Simulation summary

When V_C–F_C in 4H-carborundum [P63mc] (4H polytype, charge +2, C1 symmetry, atom: the defect's F, with 2 Si as neighbours) is calculated with HSE06 at r²SCAN's lattice, the single-atom (Einstein) wavenumber (stiffest axis, with all other atoms held, 96-site cell, one k-point) is 307 cm-1. When Sc_Al–C_N in aluminium nitride (charge +3, C1 symmetry, atom: the defect's C, with 1 N, 2 Al and 1 Sc as neighbours) is calculated with r2SCAN meta-GGA, the single-atom (Einstein) wavenumber (stiffest axis, with all other atoms held) is 902 cm-1, the single-atom (Einstein) wavenumber (middle axis, with all other atoms held) is 669 cm-1 and the single-atom (Einstein) wavenumber (softest axis, with all other atoms held) is 428 cm-1. When Na_Al in sapphire (aluminum(III) oxide) (charge -2, C3 symmetry, atom: the defect's Na, with 6 O as neighbours) is calculated with PBEsol at r²SCAN's lattice, the single-atom (Einstein) wavenumber (stiffest axis, with all other atoms held) is 418 cm-1.